DFT results

ZrVZn4 (No. 186), (20-21) surface plane; r2SCAN; surface energy 1.72 J/m2
AcP (No. 194); r2SCAN; volume 31.9 Å³/atom